Within DFT (PBEsol), TiCr2HfN2 (Pm, No. 6) is found to have a N(E) within ~0.2 eV of E_F of 0.689 states/eV per atom, a spin polarization P close to the Fermi level of -10.98 % and a maximum local spin moment of 0.641 μ_B. UPd2Sn3 (P6/mmm) was studied in HISS (remark: not the ground state), where its N(E) within ~0.2 eV of E_F equals 0.560 states/eV per atom, its spin polarization P close to the Fermi level equals 48.59 % and its maximum local spin moment equals 2.562 μ_B. Within r2SCAN meta-GGA, NiCo2HfSi5 (P3m1, No. 156) (-1.6% uniaxial strain along [0001]) is found to have a N(E) within ~0.2 eV of E_F of 0.357 states/eV per atom, a strain energy of 2.029 meV per atom and a longitudinal stress in uniaxial tension (+) or compression (−) of -2.576 GPa. V3Si4Ge2 (C2, No. 5) was studied in HSE06 hybrid DFT, where its N(E) within ~0.2 eV of E_F equals 0.337 states/eV per atom. Within r²SCAN+rVV10, WZr2S2Se4 (P3m1, No. 156) is found to have a N(E) within ~0.2 eV of E_F of 0.234 states/eV per atom. Pb2Ba2As2O (I4/mmm, No. 139) (on the lattice of Ba2Ca2As2O) was studied in HSE06 hybrid DFT, where its N(E) within ~0.2 eV of E_F equals 0.059 states/eV per atom. Within DFT (PBEsol), IrTi2Ge2 (P4/mbm, No. 127) is found to have a N(E) within ~0.2 eV of E_F of 0.607 states/eV per atom. FeCo5Al4 (P4/mmm) (at 5 GPa) was studied in r2SCAN meta-GGA, where its N(E) within ~0.2 eV of E_F equals 0.276 states/eV per atom, its spin polarization P close to the Fermi level equals 38.91 % and its maximum local spin moment equals 2.959 μ_B. BiLaS (P4/nmm, No. 129) (-0.8% biaxial strain in the (001) plane) was studied in HSE06 hybrid DFT (remark: doubtful: the k-mesh, or the interpolation on it, may be too coarse), where its N(E) within ~0.2 eV of E_F equals 0.072 states/eV per atom. Within BEEF-vdW, PdCuSbSeS (Cmc21) is found to have a N(E) within ~0.2 eV of E_F of 0.492 states/eV per atom. Sc4Rh3Cu (P4/mmm) was studied in DFT-LDA, where its N(E) within ~0.2 eV of E_F equals 0.486 states/eV per atom. Within r2SCAN meta-GGA, Ni2Ir7 (P-31m, No. 162) is found to have a N(E) within ~0.2 eV of E_F of 1.177 states/eV per atom, a G_H of 185.0 GPa, a Hill-averaged Young's modulus of 470.0 GPa, an elastic constant C11 of 621.4 GPa, an elastic constant C12 of 228.4 GPa and an elastic constant C13 of 182.3 GPa. IrO2 (P42/mnm) was studied in r²SCAN+rVV10, where its N(E) within ~0.2 eV of E_F equals 0.464 states/eV per atom. Within HSEsol+SOC, GaTi3C (Pm-3m, No. 221) is found to have a N(E) within ~0.2 eV of E_F of 0.431 states/eV per atom, a G_H of 118.8 GPa, a Hill-averaged Young's modulus of 292.7 GPa, an elastic constant C11 of 392.2 GPa, an elastic constant C12 of 76.76 GPa and an elastic constant C44 of 98.14 GPa. W2VSe4Te2 (P3m1, No. 156) was studied in r²SCAN+rVV10, where its N(E) within ~0.2 eV of E_F equals 0.078 states/eV per atom, its spin polarization P close to the Fermi level equals -84.60 % and its maximum local spin moment equals 1.100 μ_B. Within MS1, Hf3Ta3Si4 (Amm2) is found to have a N(E) within ~0.2 eV of E_F of 0.297 states/eV per atom.